amorphous indium gallium zinc oxide with an atomic ratio of In:Ga:Zn = 1:3:6, Zn atom (bonded to 3 O and 1 H; to 3 O without the defect; 1.75 Å from the defect) at interstitial H (charge -1; as H on metal; nearest metals Zn at 1.7 Å, Zn at 1.7 Å, Zn at 2.9 Å, Ga at 3.0 Å and Zn at 3.3 Å); LAK on r²SCAN geometries (remark: such values missed their lab check; a learned potential made the glass; usually not the lowest form at this charge; includes a lasting rearrangement of the glass); C_Q(⁶⁷Zn) 41.3 MHz
wurtzite Al0.75Sc0.25N with La on 8.33% of the cation sites, (0001) film at +2% biaxial strain, one quasi-random Al32Sc12La4N48 cell, uniform polarization reversal through the layered hexagonal structure; DFT-LDA (remark: the same calculation in r2SCAN+rVV10 missed its lab check; real films switch at far lower fields); forward-switching intrinsic E$_c$, from the steepest gradient of the energy–polarization path 18.6 MV/cm; E$_c$ (intrinsic, max. path slope, backward) 17.1 MV/cm
NH$_2$/NH-terminated amorphous Si$_3$N$_4$ (4.3 NH$_2$/nm², 4.3 NH/nm²), reaction N-H* + WCl5 → N-WCl4* + HCl at a full inhibitor layer of acetylacetone (enol) (bound by Hacac + NH2* → C5H7O2* + NH3; 3.4 per nm²), less one molecule per cell,, 1.16 nm² cell; rev-vdW-DF2//r²SCAN+rVV10 (remark: not checked against measurements; from a constrained structure, not a true saddle; its edge-sharing tetrahedra may be unusually reactive; one patch of a glass that a learned potential made; the slab has a lower form; the true top may be higher); energy of the transition state with respect to the separated reactants 0.44 eV; activation energy from the adsorbed state 2.07 eV; shift of the transition-state energy by the inhibitor, inhibited less uninhibited surface, each at its best site 1.75 eV
perovskite (CaTiO$_3$)_8 cell with Y occupying 1 and Nb occupying 1 of the Ti positions, lowest arrangement found, stress-free, space group P1, pseudocubic axes a ≤ b ≤ c; PBEsol on r²SCAN+rVV10 geometries (remark: not checked against measurements); average niobium Born charge along a 7.77 e; mean niobium dynamical effective charge along the b axis 7.70 e; mean Nb Born charge Z* parallel to the c axis 6.31 e; average yttrium Born charge along a 4.68 e; mean yttrium dynamical effective charge along the b axis 4.73 e; mean Y Born charge Z* parallel to the c axis 4.58 e
a-SiO$_2$ (4.1 OH/nm²), reaction O-H* + ZrCp(NMe2)3 → O-Zr(C5H5)(NMe2)2* + HNMe2 (with further changes of bonds; ZrCp(NMe2)3 = (cyclopentadienyl)tris(dimethylamido)zirconium), 1.45 nm² cell; HSE06-D3(BJ)//r²SCAN+rVV10 (remark: not checked against measurements; one patch of a glass that a learned potential made; other bonds change too; the slab has a lower form); reaction energy between isolated reactants and isolated products -2.28 eV
O-site F dopant in amorphous InGaZnO (In/Ga/Zn = 2/1/3), at an O site originally bonded to Zn at 1.98 Å, Zn at 2.08 Å, In at 2.17 Å, In at 2.22 Å, Fermi level at the conduction band minimum, against ½F2 and ½O2; DD-PBE0 (remark: a learned potential made the glass; not checked against measurements; one site in one model); charged-state formation energy (q = +1) -0.80 eV; charged-state formation energy (q = -1) 0.92 eV
loss of one O atom from adsorbed PF$_2$O to the Rh(211) surface, leaving PF$_2$* and O*; rev-vdW-DF2 (remark: not checked against measurements); energy change of the surface reaction, each species adsorbed on its own 0.32 eV
(0001)-oriented wurtzite-phase ZnO, surface-hydroxylated to 5.6 bridging OH groups/nm², F atom (in F5W; bonded to W, and to Zn of the surface) of the adsorbed product of the step O-H* + WF6 → O-WF5* + HF, coverage 0.92 per nm²; PBEsol ΔSCF on r²SCAN+rVV10 geometries (remark: its lab check passed, but had no case like this; the slab has an unscreened polarization field; the slab's own field lowers the top's lines by roughly 0.2 eV against the substrate's; the product may have lower forms); F 1s core ionization energy (relative to the vacuum level of the surface with no adsorbate, calibrated using one experimental peak) 687.64 eV